Calculated properties

With r²SCAN+rVV10, we obtain for orthorhombic Ga₂SrTe₄ (Cccm) (at 600 K) a phonon frequency below which 50% of the heat is carried of 32 cm-1 and a phonon frequency below which 90% of the heat is carried of 87 cm-1.
With r²SCAN+rVV10, we obtain for stannite CdCu₂SiTe₄ (I-42m) an α_a (300 K) of 9.1 ×10⁻⁶ K⁻¹, a linear thermal expansion coefficient α_b at 300 K of 9.1 ×10⁻⁶ K⁻¹ and an α_c(300 K) of 7.6 ×10⁻⁶ K⁻¹.